Calculated properties

| Formula | Symmetry | System | Theory | Remark | Result |
|---|---|---|---|---|---|
| Ge(100)-(2×1), with one H on each dimer atom | - | etch step (*Ge)2(*GeH)GeF + HF(g) → (*Ge)(*GeH)GeF2 + *GeH (HF breaking the Ge-Ge back bond), 1.28 nm² cell | r²SCAN+rVV10 | this method missed its lab check on barriers | Ea (from the adsorbed state) 1.70 eV; relative TS energy (separated reactants = 0) 1.14 eV; ΔE‡_rev 1.15 eV |
| surface dissociation step AlFI2* + * → AlFI* + I* on Al/Ni-terminated NiAl(110) | - | - | harmonic transition-state theory on rev-vdW-DF2 | this method missed its lab check on barriers | base-10 logarithm of the per-site reverse rate constant in s⁻¹ at 300 °C and unit coverages 10.4; log10 of the fraction of gas-phase collisions with the surface that lead to reaction at 300 °C 0.0 |
| the reaction SiCl2N(CH3)2* → N(CH3)2* + SiCl2* on Si/Ti-terminated C54-TiSi2(131) (axes a < b < c) | - | - | r²SCAN+rVV10//rev-vdW-DF2 | not checked against measurements | surface reaction energy ΔE, each adsorbate in its own cell -0.57 eV |
| hydroxyl-terminated monoclinic HfO2(-111) with 2.3 terminal and 2.3 bridged OH per nm² | - | band of the O-H stretch of hydrogen-bonded OH bonded to two Hf (3 modes per cell), cell covering 1.3 square nanometres | r²SCAN+rVV10 | not checked against measurements | integrated IR absorption intensity per cell, polarised along the surface normal 120 km/mol |
| aluminium antimonide | - | Mo interstitial (Mo_i), growth conditions chosen to minimise the dopant's formation energy, Mo chemical potential -0.18 eV referenced to the element | r²SCAN+rVV10 with HSE06 band edges | a lower state may be missing; not checked against measurements | E_form at the VBM (q = +2) 2.13 eV; E_form at the VBM (q = +1) 2.29 eV; E_form at the VBM (q = 0) 2.87 eV; E_form at the VBM (q = -1) 4.73 eV; E_form at the VBM (q = -2) 7.01 eV; defect formation energy with EF halfway between the VBM and CBM 2.87 eV |
| single Ni atom on free-standing monolayer 1H-MoSe2 with a single Mo vacancy | - | - | HSE06+rVV10 on r²SCAN+rVV10 geometries | the same calculation in r2SCAN+rVV10 missed its lab check | E_sheet + E_free atom − E_sheet+atom at the most stable site 6.53 eV; ETS (through-sheet penetration, free atom = 0) -6.37 eV; most favorable site energy, adatom on the perfect sheet as reference -4.55 eV; energy change from an adatom on the pristine sheet to the transition state for crossing the sheet -4.39 eV |
| O-site vacancy in amorphous quaternary In–Ga–Zn–O, In:Ga:Zn = 1:2:1 | - | structure 2, 171 atoms per cell, EF = EC, μ = ½E(O2) | HISS | a learned potential made the glass; not checked against measurements; corrected for the glass's own relaxation | site-minimum formation energy, charge +2 3.12 eV |
| alpha-quartz silicon(IV) oxide | - | Mg–vacancy defect pair (Mg_Si–V_O), charge +1, spin 1/2, about C1 symmetry, nucleus: Si with 4 O at 1.58 to 1.81 Å, part of the defect, 5.81 Å from the atom with the most spin | HSE06 | HSE06, which gave the structure, may spread the hole too far; the isotropic part lacks core polarization | ²⁹Si a_iso 0.00 MHz; silicon-29 dipolar hyperfine coupling constant (A∥ − A_iso)/2 -0.07 MHz |
| gas-phase oxidative-addition pathway from RhCl(CO)2 + H2O to RhH(OH)Cl(CO)2 | - | - | transition-state theory with Eckart tunneling on CCSD(T)//ωB97X-D3(BJ) | the same calculation in ωB97M-V missed its lab check on rates; may be far slower at low pressure; its basis overbinds saddles with such heavy atoms, so the barrier is probably too low | decadic logarithm of the reaction rate constant in cm³ per molecule per second at 100 °C in the high-pressure limit -23.4; decadic logarithm of the reaction rate constant in cm³ per molecule per second at 200 °C in the high-pressure limit -21.4; decadic logarithm of the reaction rate constant in cm³ per molecule per second at 300 °C in the high-pressure limit -20.0; decadic logarithm of the reaction rate constant in cm³ per molecule per second at 400 °C in the high-pressure limit -19.0 |
| RuAl | Pm-3m | step along [011] on the Al-ended (100) surface, unreconstructed, one layer high, from the vicinal (3 -1 1) surface with terraces 6.3 Å wide, third lowest-energy edge termination in PBEsol at midway chemical potentials, whose least coordinated atom is Al with 7 neighbours, with 1 fewer Al atom per period than the crystal and its terraces would have | RPBE on rescaled PBEsol geometries | such dipoles came out smaller than the few measured ones | step dipole moment per repeat unit (positive when it reduces the work function) -0.821 D |
| bare Co(0001) slab | - | reaction Ru(EtCp)2 → C14H17Ru* + H* (by C-H scission; Ru(EtCp)2 = bis(ethylcyclopentadienyl)ruthenium) at a full inhibitor layer of ethanol (bound by EtOH → C2H5O* + ½ H2; 5.4 per nm²), less one molecule per cell,, cell footprint 1.47 nm² | optB88-vdW//r²SCAN+rVV10 | not checked against measurements; an unconfirmed saddle; the reference layer relaxed to a lower form | ETS − E(separated reactants) 0.70 eV; activation barrier relative to the adsorbed state 1.47 eV; shift of the transition-state energy by the inhibitor, inhibited less uninhibited surface, each at its best site 1.14 eV |
| P42/nmc tetragonal Hf0.5Zr0.5O2 containing 6.25% cerium on the metal sites | - | +2% biaxial strain relative to the polar phase's (111) plane, lowest-energy orientation for this phase, one Hf15Zr15Ce2O64 SQS cell | r²SCAN+rVV10 | not checked against measurements; the tetragonal cell is distorted, and is tetragonal only on average | shortest edge length of the pseudo-cubic unit cell 5.104 Å; intermediate pseudocubic lattice constant 5.139 Å; length of the longest pseudocubic cell edge 5.249 Å |
| surface step C2H2* + O* → CHC* + OH* on the (10-11) face of ruthenium | - | - | rev-vdW-DF2 | - | length of the breaking C-H bond in the transition state 1.34 Å; H···O distance in the TS geometry (bond making) 1.31 Å; absolute value of the transition-state imaginary frequency, frozen slab 1514 cm⁻¹; Bader charge on the adsorbate in the transition state (net) -1.30 e; zero-point energy correction to the forward activation energy -0.13 eV |
| the gas-phase reaction Ti(iPr)(OMe)3 → TiH(OMe)3 + propene | - | - | CCSD(T)//PBE0-D3(BJ) | not checked against measurements | reaction enthalpy change, ΔH_rxn (298 K) 114.8 kJ/mol |
| gas-phase dissociative ionization e⁻ + WCp(CO)2 → W(CO)2 + Cp⁺ + 2 e⁻ | - | - | PBE0-D3(BJ)//ωB97X-D3(BJ) | not checked against measurements; a ground state's spin is unsure | thermochemical threshold at 0 K 13.07 eV |
| carbon | Fd-3m, cubic | relaxed (111)[11-2] shear, constant hydrostatic P = 4 GPa, stress and strain measured from the pressurized state | RPBE | not checked against measurements | ideal shear strength τ_max (first peak of true stress vs. strain) 90.7 GPa; critical engineering shear strain at the stress peak 31.5 % |
| oxidation of the In–As bond in In(OH)2(H2O)-AsH2 (a cluster model of InAs) by aqueous H2O2 in the presence of H3O⁺ | - | +3 explicit H2O, [preassociated etchant] = 1 M, stepwise oxidation | PBE0-D3(BJ)/SMD//B3LYP-D4 | this method missed its lab check; includes the metal's uptake of water; the metal may hold too few waters | Gibbs energy of the third intermediate relative to the separated reactants (with the bond whole and a new group other than water on the metal after the oxidant has split, 25 °C) -319.6 kJ/mol; Gibbs free energy of the product complex relative to the separated reactants at 25 °C -321.4 kJ/mol |
| amorphous Si3N4 with 4.3 NH2 and 4.3 NH per 100 Å² of surface | - | trimethylamine adsorbed, cell footprint 1.16 nm² | ωB97M-V//r²SCAN+rVV10 | not checked against measurements; one patch of a glass that a learned potential made; the slab has a lower form | molecular E_ads, negative for exothermic adsorption -0.60 eV |
| the reaction SiBr2CH3* → SiBrCH3* + Br* on Si-terminated HfSi(210) (axes b < c < a) | - | - | rev-vdW-DF2 | - | length of the breaking Si-Br bond in the transition state 2.98 Å; absolute value of the transition-state imaginary frequency, frozen slab 97 cm⁻¹; Bader charge on the adsorbate in the transition state (net) -0.83 e; zero-point energy correction to the forward activation energy -0.01 eV |
| LiF(100) | - | reaction LiBr* → Li vacancy + LiBr(g) at a top Li atom (originally bonded to 5 F), 1.18 nm² cell | HSE06-D3(BJ)//r²SCAN+rVV10 | not checked against measurements | etch product desorption energy 3.60 eV |
| product complex of the gas-phase reaction SiCl3(CH2CH2CH3) + Si(NH2)4 → Si(NH2)3(NHSiCl2(CH2CH2CH3)) + HCl | - | singlet; second reactant: a molecular model of an amino group; surface modeled: silicon nitride | ωB97X-D3(BJ) | - | H-Cl internuclear distance for the bond formed in going from reactants to products 1.39 Å; Mayer bond order of the H–Cl bond formed in the reaction 0.78 |
| gas-phase dissociative electron attachment e⁻ + HNMe2 → NHMe⁻ + CH3 | - | parent molecule: dimethylamine | PBE0-D3(BJ)//ωB97X-D3(BJ) | not checked against measurements | thermochemical threshold at 0 K 3.06 eV |
| MoCl5 + BH3 → MoHCl4 + BH2Cl (gas-phase ligand exchange) | - | - | ωB97M-V//ωB97X-D3(BJ) | not checked against measurements | transition-state enthalpy at 298 K (relative to the separated reactants, doublet path, step 2 of 2) -54.3 kJ/mol |
| gas-phase oxidative addition Ru(C2H5)Cp(CO) + SiH2Cl2 → Ru(SiH2Cl)(C2H5)CpCl(CO) | - | - | ωB97M-V//ωB97X-D3(BJ) | this method missed its lab check on transition metals' reaction enthalpies; the bond is only partly broken in the product | enthalpy change from reactants to products at 298 K -37.3 kJ/mol; ΔGr at 1 bar and 100 °C 32.0 kJ/mol; ΔGr at 1 bar and 200 °C 50.7 kJ/mol; ΔGr at 1 bar and 300 °C 69.2 kJ/mol; ΔGr at 1 bar and 400 °C 87.6 kJ/mol |